crystal & symmetry & system & theory & remark & result \\
\hline
Al3 N4 Y1 & Cm & substitutional Rh on the Y site, alloy with an ordered atomic arrangement & HSE06 & - & PL band width W(300 K) for electron capture by the +1 state 0.54 eV \\
Al3 As4 In1 & P-43m & substitutional Pb on the In site, alloy with an ordered atomic arrangement & DD-RSH-CAM & this method missed its lab check on levels & emission bandwidth at room temperature for hole capture by a center of charge 0 0.24 eV \\
Al7 Ga1 N8 & Cm & substitutional K on the Al site, alloy with ordered site occupancy, 2a crystallographic site with 4 adjacent nitrogen atoms, 1.90 Å away on average & HSE06 & a lower state may be missing & PL band width W(300 K) for electron capture by the -1 state 0.63 eV \\
2H-molybdenum disulphide & P6$_3$/mmc & N interstitial & HSE06 & a lower state may be missing; this method missed its lab check on levels & emission bandwidth at room temperature for hole capture by a center of charge -1 0.17 eV \\
YAG (YAG) & - & substitutional Cr on the Al site, substitutional site 16a, coordination number 6 with O ligands, mean bond length at the site 1.92 Å & HSE06 & this method missed its lab check on levels & PL band width W(300 K) for electron capture by the +1 state 0.75 eV \\